Computed values

PBEsol + Landauer transport predicts that the Σ79 (10 7 3)[-111] symmetric tilt grain boundary in fcc Cu (remark: the same calculation in r2SCAN missed its lab check) has an area-normalized resistance of 0.143 fΩ m², a mean electron reflectance of 14.1 % and an area-normalized Landauer conductance of 0.9881 ×10¹⁵ S/m². r²SCAN gives an O atom (bonded to 2 Ga and 1 Zn; 2.94 Å from the defect) at interstitial H (charge -1; as a hydroxyl; nearest metals Zn at 2.4 Å, Ga at 2.4 Å, Zn at 2.7 Å, In at 3.1 Å and In at 3.3 Å) in amorphous InGaZnO4 (remark: not checked against measurements; a learned potential made the glass; metals trap two of the electrons, and in HSE06 such forms are almost never as stable as charge +1; includes a lasting rearrangement of the glass; without the cell's charged background, about 0.2 eV higher per unit of positive charge; with the core hole its sign may differ) an O 1s binding energy shift without final-state effects, relative to the O average in the defect-free film of 0.31 eV and an initial-state ΔBE(O 1s) vs. the same atom without the defect of -0.12 eV. rev-vdW-DF2 predicts that subsurface interstitial C under the Ru/Si-terminated CsCl-type RuSi(110) surface (energetically most favourable site up to 2.15 Å into the slab, at 1.4 C atoms per square nanometre) has a C vib. freq. (fixed host, min. of 3 modes) of 564 1/cm, a wavenumber ν̃ of the second highest of three localised carbon vibrations in a static lattice of 568 1/cm and a vibrational wavenumber of C in the frozen host (highest of its three modes) of 736 1/cm. r2SCAN+rVV10 predicts that one H2O molecule in amorphous SiBCN with 8% H (modelled as Si28B24N54C8H10) (at one cell's lowest site, centred 2.12 Å from the nearest atom of the undisturbed glass, closest contact O to Si 1.86 Å, at rest) (remark: the glass is a bond-switching model; for the intact gas, which may also react with the glass) has a highest harmonic frequency of the guest (host atoms fixed) of 3490 1/cm, a 2nd highest harmonic eigenfrequency of the guest with the glass immobilised of 2990 1/cm, a 3rd highest guest harmonic frequency in the frozen-host approximation of 1580 1/cm, a 4th largest harmonic wavenumber of the guest species with the host immobilized of 790 1/cm, a 5th largest harmonic wavenumber of the guest species with the host immobilized of 740 1/cm and a 6th largest harmonic wavenumber of the guest species with the host immobilized of 480 1/cm. r²SCAN predicts that polar Pca21 ZrO2 containing 12.5 Y atoms per 100 cation sites and 3.12 compensating vacancies per 100 O sites (dopants successively filling adjacent cation sheets normal to [001]) (zero stress, Zr28Y4O62 supercell, single domain, axis 1 ∥ long axis, axis 3 ∥ P (fluorite reference)) (remark: not checked against measurements; the polar phase is strongly distorted) has a stress-form piezoelectric constant (e31) of 0.40 C/m², a stress-form piezoelectric constant (e32) of -1.11 C/m², a stress-form piezoelectric constant (e15) of 0.09 C/m² and a stress-form piezoelectric constant (e24) of 0.98 C/m². RPA+rSE@PBEsol//r2SCAN+rVV10 predicts that MoF6 adsorbed on the clean anatase TiO2(101) surface (associative (non-dissociative) adsorption at 0.86 nm⁻²) (remark: not checked against measurements; probably bound too strongly, as single excitations are large; at best metastable, as a reacted form is lower in r2SCAN+rVV10) has an adsorption energy (negative if bound) of -0.77 eV. transition-state theory on RPBE//r2SCAN+rVV10 predicts that the reaction PH3(g) → PH2* + H* (dissociative adsorption) at the two atoms of one dimer (bare Si and bare Si) on bare Si(001)-2×1 surface with one C atom occupying the closest equivalent top-layer position that has no bond to the site (cell cross-section 2.36 nm² parallel to the surface) (remark: r2SCAN+rVV10 missed its lab check on barriers) has a log10 of the rate constant in s⁻¹ from the adsorbed state at 1000 °C of 10.3. transition-state theory on rev-vdW-DF2//r2SCAN+rVV10 gives benzoic acid adsorbed on bare TiN(100) slab (cell footprint 1.16 nm²) (remark: not checked against measurements) an activation energy for molecular desorption from the Arrhenius equation at 250 °C of 1.40 eV, a log10 of the first-order rate constant for molecular desorption in s⁻¹ at 150 °C of 1.9, a log10 of the first-order rate constant for molecular desorption in s⁻¹ at 250 °C of 5.1, a log10 of the first-order rate constant for molecular desorption in s⁻¹ at 350 °C of 7.3 and a log10 of the first-order rate constant for molecular desorption in s⁻¹ at 450 °C of 8.8. r²SCAN gives a substrate-free layer, 1.76 nm thick, parallel to the (111) plane of cubic rhodium (space group Fm-3m) (8 atomic layers thick, top surface covered by an ordered fluorine overlayer at 8 atoms nm⁻²) a geometry-optimised interlayer separation (layers 1 and 2 from the top) of 2.144 angstrom, a geometry-optimised interlayer separation (layers 2 and 3 from the top) of 2.197 angstrom and a geometry-optimised interlayer separation (layers 3 and 4 from the top) of 2.204 angstrom. r2SCAN+rVV10 gives one NO molecule in organosilicate glass (SiCOH) with two methyl groups to three Si (modelled as Si27C18O45H54) (at one cell's bottleneck, centred 1.87 Å from the nearest atom of the undisturbed glass, closest contact O to H 2.32 Å) (remark: not checked against measurements; the glass is a bond-switching model; the search can miss sites where the gas takes an electron or reacts) a permeation activation energy EP (maximum along the most favorable pathway through the glass, measured from the free gas) of 0.33 eV, an overall diffusion barrier along the optimal minimum-energy path (MEP) through the glass, referenced to the lowest-energy site of 0.59 eV and a zero-point energy (ZPE) correction to the energy barrier for permeation of 0.04 eV. HSE06 ΔSCF on r2SCAN geometries predicts that the metal atom (of those within 4 Å) whose 1s level changes most at interstitial H (charge +1) in amorphous oxide of Ga and Zn in the atomic ratio 1:1 (remark: not checked against measurements; a learned potential made the glass; without the cell's charged background, about 0.2 eV higher per unit of positive charge; some sites include a lasting rearrangement of the glass) has an average Ga 2p chemical shift at 5 gallium sites from the mean gallium binding energy in the defect-free film of 0.42 eV, a lowest Ga 2p binding energy shift among 5 Ga sites with respect to the Ga average in the defect-free film of 0.14 eV and an Eb(Ga 2p, highest of 5 Ga sites) − Eb(Ga 2p, defect-free film mean) of 0.77 eV. DD-RSH-CAM predicts that a Ru dopant on a Ta site in B-tantalum pentoxide has a nearest-neighbour distance dNN of Ru (neighbour: O), charge -1 of 1.80 angstrom, an off-centre displacement of the Ru atom at charge -1 of 0.13 angstrom, a nearest-neighbour distance dNN of Ru (neighbour: O), charge -2 of 1.95 angstrom, an off-centre displacement of the Ru atom at charge -2 of 0.19 angstrom, a nearest-neighbour distance dNN of Ru (neighbour: O), charge -3 of 1.98 angstrom and an off-centre displacement of the Ru atom at charge -3 of 0.25 angstrom.